DFT results

[r2SCAN with spin–orbit coupling] CaBiSbO6 [P-31c], electrons: thermoelectric power at 900 K and a carrier density of 1e+18 cm⁻³ = -547 μV/K, thermoelectric power at 900 K and a carrier density of 1e+19 cm⁻³ = -351 μV/K, thermoelectric power at 900 K and a carrier density of 1e+20 cm⁻³ = -169 μV/K
[HSE06 with spin–orbit coupling] PdP2O6 [C2/c], electrons: thermoelectric power at 900 K and a carrier density of 1e+18 cm⁻³ = -796 μV/K, thermoelectric power at 900 K and a carrier density of 1e+19 cm⁻³ = -597 μV/K, thermoelectric power at 900 K and a carrier density of 1e+20 cm⁻³ = -399 μV/K, thermoelectric power at 900 K and a carrier density of 1e+21 cm⁻³ = -199 μV/K
[r2SCAN with spin–orbit coupling] La3BiO7 [Cmcm], holes: thermoelectric power at 900 K and a carrier density of 1e+18 cm⁻³ = 771 μV/K, thermoelectric power at 900 K and a carrier density of 1e+19 cm⁻³ = 573 μV/K, thermoelectric power at 900 K and a carrier density of 1e+20 cm⁻³ = 375 μV/K, thermoelectric power at 900 K and a carrier density of 1e+21 cm⁻³ = 182 μV/K
[HSE06 with spin–orbit coupling] Cu2MoO4 [Fd-3m], electrons: thermoelectric power at 900 K and a carrier density of 1e+18 cm⁻³ = -851 μV/K, thermoelectric power at 900 K and a carrier density of 1e+19 cm⁻³ = -653 μV/K, thermoelectric power at 900 K and a carrier density of 1e+20 cm⁻³ = -455 μV/K, thermoelectric power at 900 K and a carrier density of 1e+21 cm⁻³ = -259 μV/K
[r2SCAN with spin–orbit coupling] monoclinic Sr2InF7 [P21/c, No. 14], conduction-band electrons: thermoelectric power at 900 K and a carrier density of 1e+18 cm⁻³ = -571 μV/K, thermoelectric power at 900 K and a carrier density of 1e+19 cm⁻³ = -374 μV/K, thermoelectric power at 900 K and a carrier density of 1e+20 cm⁻³ = -188 μV/K
[r2SCAN with spin–orbit coupling] cubic YSc3O6 [Ia-3, No. 206], positive charge carriers (holes): thermoelectric power at 900 K and a carrier density of 1e+18 cm⁻³ = 822 μV/K, thermoelectric power at 900 K and a carrier density of 1e+19 cm⁻³ = 623 μV/K, thermoelectric power at 900 K and a carrier density of 1e+20 cm⁻³ = 425 μV/K, thermoelectric power at 900 K and a carrier density of 1e+21 cm⁻³ = 226 μV/K
[HSE06 with spin–orbit coupling] orthorhombic Sc2TeS2 [Immm, No. 71], conduction-band electrons: thermoelectric power at 900 K and a carrier density of 1e+18 cm⁻³ = -662 μV/K, thermoelectric power at 900 K and a carrier density of 1e+19 cm⁻³ = -465 μV/K, thermoelectric power at 900 K and a carrier density of 1e+20 cm⁻³ = -274 μV/K, thermoelectric power at 900 K and a carrier density of 1e+21 cm⁻³ = -121 μV/K
[r2SCAN with spin–orbit coupling] Mg3PtO2(BO3)2 [C2/m], holes: thermoelectric power at 900 K and a carrier density of 1e+18 cm⁻³ = 801 μV/K, thermoelectric power at 900 K and a carrier density of 1e+19 cm⁻³ = 603 μV/K, thermoelectric power at 900 K and a carrier density of 1e+20 cm⁻³ = 405 μV/K, thermoelectric power at 900 K and a carrier density of 1e+21 cm⁻³ = 210 μV/K
[r2SCAN with spin–orbit coupling] monoclinic PtSnSe4 [C2/m, No. 12], positive charge carriers (holes) (remark: The undoped crystal's own electrons and holes change the coefficient by 10 μV/K or more up to 10¹⁹ per cm³ at 900 K, and the second set's often at heavier doping and lower temperature too. Those values hang on the gap, and on giving electrons and holes the same relaxation time. r2SCAN usually makes a gap too narrow. HSE06 gives these bands a gap of 0.99 eV): thermoelectric power at 900 K and a carrier density of 1e+18 cm⁻³ = 170 μV/K, thermoelectric power at 900 K and a carrier density of 1e+19 cm⁻³ = 357 μV/K, thermoelectric power at 900 K and a carrier density of 1e+20 cm⁻³ = 203 μV/K, thermoelectric power at 900 K and a carrier density of 1e+21 cm⁻³ = 89 μV/K
[HSE06 with spin–orbit coupling] 2H-stannic sulfide [P-3m1, No. 164], conduction-band electrons: thermoelectric power at 900 K and a carrier density of 1e+18 cm⁻³ = -704 μV/K, thermoelectric power at 900 K and a carrier density of 1e+19 cm⁻³ = -506 μV/K, thermoelectric power at 900 K and a carrier density of 1e+20 cm⁻³ = -310 μV/K, thermoelectric power at 900 K and a carrier density of 1e+21 cm⁻³ = -128 μV/K
[HSE06 with spin–orbit coupling] orthorhombic Ca3Sn2O7 [Cmc21, No. 36], conduction-band electrons: thermoelectric power at 900 K and a carrier density of 1e+18 cm⁻³ = -530 μV/K, thermoelectric power at 900 K and a carrier density of 1e+19 cm⁻³ = -333 μV/K, thermoelectric power at 900 K and a carrier density of 1e+20 cm⁻³ = -152 μV/K
[r2SCAN with spin–orbit coupling] Ba3Ti3O6(BO3)2 [P-62m], electrons: thermoelectric power at 900 K and a carrier density of 1e+18 cm⁻³ = -687 μV/K, thermoelectric power at 900 K and a carrier density of 1e+19 cm⁻³ = -488 μV/K, thermoelectric power at 900 K and a carrier density of 1e+20 cm⁻³ = -292 μV/K, thermoelectric power at 900 K and a carrier density of 1e+21 cm⁻³ = -101 μV/K
[r2SCAN with spin–orbit coupling] monoclinic Ba2TiSe4 [P21/m, No. 11], conduction-band electrons: thermoelectric power at 900 K and a carrier density of 1e+18 cm⁻³ = -748 μV/K, thermoelectric power at 900 K and a carrier density of 1e+19 cm⁻³ = -550 μV/K, thermoelectric power at 900 K and a carrier density of 1e+20 cm⁻³ = -353 μV/K, thermoelectric power at 900 K and a carrier density of 1e+21 cm⁻³ = -167 μV/K
[r2SCAN with spin–orbit coupling] triclinic lanthanum phosphinate [P-1, No. 2], conduction-band electrons (remark: The electrons are so heavy that they may hop rather than move in bands, which the calculation assumes): thermoelectric power at 900 K and a carrier density of 1e+18 cm⁻³ = -885 μV/K, thermoelectric power at 900 K and a carrier density of 1e+19 cm⁻³ = -688 μV/K, thermoelectric power at 900 K and a carrier density of 1e+20 cm⁻³ = -490 μV/K, thermoelectric power at 900 K and a carrier density of 1e+21 cm⁻³ = -290 μV/K
[HSE06 with spin–orbit coupling] monoclinic OsPS [P21/c, No. 14], conduction-band electrons: thermoelectric power at 900 K and a carrier density of 1e+18 cm⁻³ = -736 μV/K, thermoelectric power at 900 K and a carrier density of 1e+19 cm⁻³ = -539 μV/K, thermoelectric power at 900 K and a carrier density of 1e+20 cm⁻³ = -344 μV/K, thermoelectric power at 900 K and a carrier density of 1e+21 cm⁻³ = -170 μV/K
[r2SCAN with spin–orbit coupling] monoclinic germanium monoarsenide, conduction-band electrons (remark: The undoped crystal's own electrons and holes change the coefficient by 10 μV/K or more up to 10¹⁹ per cm³ at 900 K, and the second set's often at heavier doping and lower temperature too. Those values hang on the gap, and on giving electrons and holes the same relaxation time. r2SCAN usually makes a gap too narrow. HSE06 gives these bands a gap of 0.93 eV): thermoelectric power at 900 K and a carrier density of 1e+18 cm⁻³ = -273 μV/K, thermoelectric power at 900 K and a carrier density of 1e+19 cm⁻³ = -459 μV/K, thermoelectric power at 900 K and a carrier density of 1e+20 cm⁻³ = -290 μV/K, thermoelectric power at 900 K and a carrier density of 1e+21 cm⁻³ = -132 μV/K